Calculated properties

## amorphous 1:4:1 indium-gallium-zinc oxide, O atom (bonded to 3 Ga; 2.81 Å from the defect) at an O vacancy (charge +2; the missing O was bonded to 2 Ga and 1 Zn; nearest metals Ga at 1.9 Å, Zn at 2.1 Å, Ga at 2.6 Å, Ga at 3.4 Å and Ga at 3.4 Å)
HSE06 on r²SCAN geometries results
remark: such values missed their lab check; a learned potential made the glass; includes a lasting rearrangement of the glass
¹⁷O quadrupole coupling constant (C_Q): 6.08 MHz